Formula, Case, Theory, Remark, Result
clean Mo(110), "reaction C5H9O* → C4H9* + CO* at a full inhibitor layer of pivalic acid (bound by tBuCOOH → C5H9O* + O* + ½ H2; 2.6 per nm²), 1.54 nm² cell", r2SCAN+rVV10, this method missed its lab check on layers' densities and losses; the products may lie far above their lowest places, "heat of reaction at the DFT energy level (ΔE), to adsorbed products 1.73 eV"
Cl-passivated Si(100)-2×1 with each dimer atom bonded to one Cl, "reaction Cl* + Si2H6 → H* + SiH2(SiH3)Cl, 1.18 nm² cell", HSE06-D3(BJ)//r2SCAN+rVV10, not checked against measurements, reaction energy from the separated reactants to the adsorbed products -0.10 eV; energy of the separated products relative to the separated reactants 0.04 eV; E_des of the gaseous product 0.14 eV
surface reaction SiHOC(CH₃)(CHC(CH₃)(O))_ads → acac_ads + SiH_ads on Ru(101̄5), acac: acetylacetonate, RPBE//rev-vdW-DF2, not checked against measurements; a bond is so stretched that an adsorbate may be little more than its pieces, reaction energy at infinite separation of the adsorbed species -0.74 eV
"dried a-SiO₂ with strained, exposed Si sites and 1.4 free OH/nm²", "reaction SiH4 → SiH3* + H* (opening one of the surface's Si-O bonds), 1.45 nm² cell", ωB97M-V//r2SCAN+rVV10, not checked against measurements; one patch of a glass that a learned potential made; the slab has a lower form, reaction energy from the separated reactants to the adsorbed products -1.52 eV
the reaction SiCl3CH3* → SiCl2CH3* + Cl* on Si-terminated TaSi2(10-12), -, r2SCAN+rVV10//rev-vdW-DF2, not checked against measurements, reaction energy at infinite separation of the adsorbed species -0.83 eV
dissociation of adsorbed AlF₂I into adsorbed AlF₂ and I on the Al/Ni-terminated NiAl(110) surface, -, rev-vdW-DF2, this method puts whole depositions too far uphill; a bond is so stretched that an adsorbate may be little more than its pieces, reaction energy at infinite separation of the adsorbed species -0.07 eV
MoOCl_ads → MoO_ads + Cl_ads on silicon-terminated Mo₃Si(110), -, optB88-vdW//rev-vdW-DF2, this method puts whole depositions too far uphill, reaction energy at infinite separation of the adsorbed species 0.62 eV
"OH-covered Cu₂O(100) (5.6 bridging OH per nm²), a model for native Cu oxide", "reaction RuCp2 → Ru(C5H5)* + C5H5* (RuCp2 = bis(cyclopentadienyl)ruthenium), 1.43 nm² cell", rev-vdW-DF2//r2SCAN+rVV10, not checked against measurements, "ΔE, separated reactants → adsorbed products, annealed surface 1.88 eV"